Simulation summary

Within transition-state theory on optB88-vdW//r²SCAN+rVV10, the reaction O-H* + Ru(EtCp)(NC4H4) → O-Ru(EtCp)* + pyrrole (Ru(EtCp)(NC4H4) = (ethylcyclopentadienyl)(pyrrolyl)ruthenium) on hydroxylated m-ZrO₂(1̄11) with 4.5 bridging OH/nm² (10 Pa gas pressure, 1.33 nm² cell) (remark: r2SCAN+rVV10 missed its lab check on sticking probabilities; a higher saddle may lie on the way; a lower path may exist) is found to have an Arrhenius activation energy at 250 °C, relative to the adsorbed state of 1.39 eV, a log10 of the rate constant from the adsorbed state in s⁻¹ at 250 °C of 0.7, a log10(k_rev/s⁻¹) at 250 °C of 3.9 and a log10 of the fraction of impinging molecules that react at 250 °C of -2.8.
Within r²SCAN+rVV10, the reaction Si-O + HCl → Si-Cl + H-O of one molecule with one Si-O bond in SiO₂ (amorphous, Si:OH = 6:1, model formula Si₃₆O₇₅H₆) (one bond selected for low ETS, r = 1.64 Å, CN(attacked Si) = 4 O, CN(leaving O) = 2 Si, θ(Si–O–Si) = 125°) (remark: barely checked against measurements; the glass is a bond-switching model; probably about 0.2 eV too low, to judge by coupled cluster on molecules; the highest of 2 saddles; a higher saddle may lie on the way) is found to have a barrier height ΔE‡ relative to the infinitely separated molecule and glass of 0.63 eV and an ETS − E(lowest state of the molecule beside the bond) of 1.06 eV.